| Compound | Case | Method | Remark | Transition level above valence band of amorphous In2O3 (0/-2) [eV] |
|---|---|---|---|---|
| interstitial O near the interface of amorphous HfO2 on amorphous In2O3 | 0.3 Å into the amorphous HfO2 from interface 2, bonded to 1 Hf + 2 O at charge +2, bonded to 3 Hf at charge -2 | HISS | one site in one model; includes a wider rearrangement of the stack; its depth differs with its charge; the same calculation in HSE06 missed its lab check | 2.23 |